Simulation summary

compound & symmetry & functional & C44 [GPa] & ν (Hill average) & speed of sound (longitudinal, polycrystalline) [km s⁻¹] & polycrystalline shear wave velocity [km s⁻¹] & Debye temperature from elastic constants [K] \\
\hline
ScCuIn & P-62m & MACE-MPA-0 (machine-learned potential) & 65.11 & 0.320 & 4.528 & 2.328 & 291.3 \\